Calculated properties

Within the DFT code (rVV10), the +0.5% strained MOF Zn(pyz)2SnF6 is found to have a pore-limiting diameter of 3.91 angstrom, a CO2 binding strength of 55.6 kJ mol⁻¹, a C2H2 binding strength of 60.5 kJ mol⁻¹ and an Eb(Xe) of 45.3 kJ mol⁻¹.